We ran rev-vdW-DF2 on CH3CHCH2 adsorbed on Si-terminated Mo5Si3(110) and found that its ΔZPE of adsorption is 0.06 eV, its net QTAIM charge on the adsorbate is -1.15 e, its ΔΦ (after minus before adsorption) at one adsorbate per 1.01 nm² is -0.48 eV and its maximum harmonic vibrational wavenumber of the adsorbate is 2998 1/cm. When AlH(CH3)I on θ-CuAl2(101), Al/Cu termination is calculated with rev-vdW-DF2, the ΔZPE of adsorption is 0.03 eV, the net QTAIM charge on the adsorbate is -0.21 e, the ΔΦ (after minus before adsorption) at one adsorbate per 1.41 nm² is -0.21 eV and the maximum harmonic vibrational wavenumber of the adsorbate is 3025 1/cm.